First-principles data

According to DFT-LDA, GeInSbTe3 (space group P3m1, No. 156) (remark: doubtful: it includes the strain energy of another functional's geometry) has an E_f of -0.11 eV atom⁻¹. At the optB88-vdW level, tetragonal antiperovskite ClHLi2O shows an E_f of -1.90 eV atom⁻¹. At the optB88-vdW level, Mg5Pd (space group P4/mmm, No. 123) (remark: doubtful: it relaxed to a cell whose proportions differ from the given one's by over 8%) shows an E_f of -0.26 eV atom⁻¹. At the HSE level, AuBa2Sb (space group R-3m, No. 166) shows an E_f of -1.04 eV atom⁻¹. According to LAK, CsLiMgO2 (space group C2/m, No. 12) (remark: doubtful: it includes the strain energy of another functional's geometry) has an E_f of -2.13 eV atom⁻¹. At the DFT-LDA level, Mg2CdBN3 (space group P63/mmc) shows an E_f of -0.89 eV atom⁻¹. At the r²SCAN level, Br4FrK3 (space group Cmmm, No. 65) shows an E_f of -2.04 eV atom⁻¹. According to MS-PBEl, MgBi2O6 (space group P-31m) has an E_f of -1.07 eV atom⁻¹. According to MS-B86bl, Ag4CaP2 (space group Cmmm, No. 65) (remark: doubtful: it includes the strain energy of another functional's geometry) has an E_f of -0.29 eV atom⁻¹. According to PET-OMat-S (machine-learned potential), CaHN2Sr (space group P-1, No. 2) has an E_f of -0.60 eV atom⁻¹. At the PET-OMat-S (machine-learned potential) level, Al2NP (space group Pmc21, No. 26) shows an E_f of -0.86 eV atom⁻¹. At the HSE level, Li2MgSe4Ti (space group P2/m, No. 10) shows an E_f of -1.33 eV atom⁻¹. According to r²SCAN, AuSi2Y2Zn (space group P-6m2, No. 187) has an E_f of -0.81 eV atom⁻¹. According to PET-MAD-S 1.6 (machine-learned potential), HgPbSe3Sn (space group P3m1, No. 156) has an E_f of -0.40 eV atom⁻¹. According to MACE-MPA-0 (machine-learned potential), Al2PdPt (space group P4/mmm, No. 123) has an E_f of -0.91 eV atom⁻¹. According to RPA@r2SCAN, B6NP5 (space group P-62m, No. 189) has an E_f of -0.09 eV atom⁻¹.